DFT results

[DD-r2SCAN] 4H-carborundum, iron in an interstitial position, total magnetic moment 3 μB for q = +1 and 2 μB for q = 0, metastable configuration at q = 0 (remark: such barriers missed their lab check, and real ones can be far lower): classical activation energy for electron capture at charge +1, from the CC diagram = 0.92 eV, ΔE_b for e⁻ capture (Marcus), initial charge state +1 = 0.38 eV, height of the crossing point above the initial-state minimum in the configuration coordinate diagram, hole capture at q = 0 = 1.58 eV, Marcus barrier height for hole trapping at the defect with charge 0 = 2.17 eV
[transition-state theory on rev-vdW-DF2//r2SCAN+rVV10 (no better than guessing on published processes)] pristine W(110) compared with an amorphous Si3N4 surface carrying 4.3 NH2 and 4.3 NH groups per nm², initial uptake of tetrakis(dimethylamido)hafnium after the inhibitor trimethylamine (100 Pa; a full layer wherever it stays), precursor pressure at the surface 10 Pa (remark: this method missed its lab check on sticking probabilities; first steps on ideal surfaces, not a film's selectivity; one patch of a glass that a learned potential made; the slab has a lower form; this approach missed its lab check on selectivity; uptake on W(110) may be too high): log10 uptake rate on W(110) minus log10 uptake rate on Si3N4 at 150 °C = -11.7, log10 uptake rate on W(110) minus log10 uptake rate on Si3N4 at 250 °C = -9.5, log10 uptake rate on W(110) minus log10 uptake rate on Si3N4 at 350 °C = -8.0
[CCSD(T)//ωB97X-D3(BJ)] the gas-phase dissociative ionization e⁻ + ScOCl → ScO + Cl⁺ + 2 e⁻ (remark: not checked against measurements): E_th (thermochemical, 0 K) = 17.65 eV
[r2SCAN] Ru (elemental ruthenium) (P63/mmc), boron in an interstitial position, energetically favored site, boron surrounded by 6 Ru, supplied by B2H6 decomposition giving off H2 (remark: this method missed its lab check on heats of solution): E_sol (no ZPE) = 1.09 eV, E_sol (with ZPE) = 0.78 eV
[rev-vdW-DF2//r2SCAN+rVV10] pristine GaAs(001) c(4×4)β, reaction H2(g) → H* + H* (dissociative adsorption) at the two atoms of one dimer (bare As and bare As), middle dimer of the dimer group, 1.28 nm² slab cell (remark: not checked against measurements): pre-reaction adsorption energy, negative when bound = -0.03 eV
[ωB97M-V/C-PCM//B3LYP-D4] the aqueous cleavage of the Si-N bond of Si(NH2)3-NH2 (a cluster model of silicon nitride) by F⁻, 3 further explicit waters, etchant at 1 mol/L, associative path (remark: this method missed its lab check; ωB97M-V's Si-N barriers are far below those from measured etch rates): Gibbs energy of activation at 25 °C taken as the largest increase from the reactants or any preceding minimum = 76.2 kJ/mol, log10 of the pseudo-first-order Eyring rate constant per bond in s⁻¹ at 25 °C and 1 mol/L etchant = -0.6
[ωB97M-V//PBE0-D3(BJ)] the gas-phase reaction TaF4(NHtBu) → TaF4(NH2) + Me2C=CH2 (remark: not checked against measurements): Δ‡H at 298 K (one step) = 227.4 kJ/mol, ΔG‡ (298 K, 1 bar), one step = 220 kJ/mol, ΔG‡ (500 K, 1 bar), one step = 216 kJ/mol, ΔG‡ (700 K, 1 bar), one step = 212 kJ/mol
[r2SCAN-D4//ωB97X-D3(BJ)] dissociative electron attachment to gas-phase CF yielding F⁻ and C (remark: not checked against measurements): E_th (thermochemical, 0 K) = 2.46 eV
[transition-state theory on ωB97M-V//r2SCAN+rVV10] hydroxylated m-ZrO2(-111) with 4.5 bridging OH/nm², reaction OH* + AcOH → OAc* + H2O (AcOH = acetic acid), cell footprint 1.33 nm², gas pressure set to 10 Pa (remark: r2SCAN+rVV10 missed its lab check on sticking probabilities; an upper limit; no saddle was found): log10 of the reaction probability per impingement at T = 250 °C = 0.0
[RPA@PBEsol//r2SCAN+rVV10] HCl on clean Cu(111), coverage 1.14 × 10¹⁴ cm⁻², molecular state (remark: not checked against measurements): energy of adsorption, negative when adsorption is favorable = -0.05 eV
[LDA] wz-GaN:Li,Zr with 4.17% Li and 8.33% Zr as percentages of all cation sites, zero external stress, single Ga42Zr4Li2N48 SQS cell, concerted ferroelectric switching via layered hexagonal geometry (remark: the same calculation in r2SCAN+rVV10 missed its lab check; real films switch at far lower fields): theoretical intrinsic coercivity from the steepest slope of the polarization-reversal path, forward = 31.3 MV/cm, theoretical intrinsic coercivity from the steepest slope of the polarization-reversal path, backward = 29.9 MV/cm
[r2SCAN] InGaZnO4 with an amorphous structure, Zn atom (neighbours O at 1.89, 1.94 and 2.08 Å; H at 1.66 Å; nearest metal Zn at 2.98 Å; 1.66 Å from the defect) at an O vacancy holding one H (charge -1; as H on metal; the missing O was bonded to 1 In and 3 Zn; nearest metals Zn at 1.7 Å, Zn at 1.9 Å, Zn at 2.6 Å, In at 3.1 Å and Ga at 3.3 Å) (remark: such values missed their lab check; a learned potential made the glass; metals trap two of the electrons, and in HSE06 such forms are almost never as stable as charge +1): ⁶⁷Zn quadrupolar coupling constant C_Q = 22.8 MHz, electric-field-gradient (EFG) asymmetry η = 0.50